Compound & Space group & System & Functional & Remark & Isotropic HFCC of ⁸⁹Y [MHz] & A_dip(⁸⁹Y) (A∥ = A_iso + 2A_dip) [MHz] \\
\hline
cubic Y2O3 & Ia-3 & Co on Y's site, charge +2, spin 3, on the Y site with 6 O at a mean 2.28 Å, about C1 symmetry, nucleus: Y with 6 O at 2.20 to 2.45 Å, 3.81 Å from the atom with the most spin & r2SCAN on HSE06 geometries & hardly checked against measurements for such a metal; a lower, rearranged state exists; the isotropic part lacks core polarization & 1.06 & -0.22 \\